1. Mo/o-Hf0.5Zr0.5O2/Mo stack in short circuit ((001)-oriented Pca2_1 film, (110)-oriented metal), 8 cation planes thick, ordered alloy, bcc Mo strained to fit the film, abrupt single-domain model, polarization counted from cubic fluorite, with 1/2 O added for each outermost cation at its top interface, polarized toward the top interface, at the interface that the polarization points away from: r2SCAN+rVV10 (remark: not checked against measurements) areal density of O(film)–Mo(electrode) contacts 18.9 per nm², shortest contact distance between film O and electrode Mo atoms 2.07 Å, mean interfacial bond length between film O and electrode Mo 2.19 Å, areal density of Hf(film)–Mo(electrode) contacts 12.6 per nm², shortest contact distance between film Hf and electrode Mo atoms 2.95 Å, mean interfacial bond length between film Hf and electrode Mo 3.41 Å
2. short-circuited Mo(110)/HfO2(001)/Mo(110) capacitor with a monoclinic (P21/c) film, 8 cation planes thick, clamped to the polar phase's lattice, twofold axis a along the polar phase's long axis, bcc Mo strained to fit the film, abrupt single-domain model, at the wider of its two interfaces: r2SCAN+rVV10 (remark: not checked against measurements) areal density of O(film)–Mo(electrode) contacts 12.7 per nm², shortest contact distance between film O and electrode Mo atoms 2.09 Å, mean interfacial bond length between film O and electrode Mo 2.22 Å, areal density of Hf(film)–Mo(electrode) contacts 25.5 per nm², shortest contact distance between film Hf and electrode Mo atoms 2.81 Å, mean interfacial bond length between film Hf and electrode Mo 3.35 Å